DFT results

TaGe2 [Fddd] | PW91 (remark: doubtful: it includes the strain energy of another functional's geometry) | enthalpy of formation -0.14 eV atom⁻¹
PbMg<sub>4</sub>Se<sub>5</sub> [Imm2] | vdW-DF2 (remark: doubtful) | effective mass of electrons 0.76 m₀
ordered Hf<sub>0.5</sub>Zr<sub>0.5</sub>O<sub>2</sub> [P-4m2], (001) plane strained biaxially by +3%, remaining dimensions unchanged | PBE (remark: without LO-TO splitting) | highest phonon wavenumber at q = 0 (without LO–TO splitting) 596 cm⁻¹
CdGa<sub>2</sub>SnO<sub>6</sub> [P-3m1] | PBE+D3(BJ) | enthalpy of formation -1.57 eV atom⁻¹
Sc<sub>2</sub>InAlN<sub>4</sub> [Pmmm], at a pressure of 10 GPa | PBEsol (remark: doubtful) | average electronic part of the relative permittivity 10.30 | mean long-wavelength refractive index 3.210
RuPdNi2Ge4 [Pm] | MACE-MPA-0 (machine-learned potential) (remark: without LO-TO splitting) | highest phonon wavenumber at q = 0 (without LO–TO splitting) 254 cm⁻¹
MnFeCo<sub>6</sub> [P4/mmm] | MEAM (force field) | G<sub>VRH</sub> 77.48 GPa | Young's modulus (Voigt–Reuss–Hill average) 205.9 GPa | C11 267.5 GPa | C12 170.3 GPa | C13 164.9 GPa | C33 266.6 GPa
Hf<sub>2</sub>ZrTiO<sub>8</sub> [C222], (001)-plane biaxial strain: +1% | PBEsol | effective mass of electrons 0.88 m₀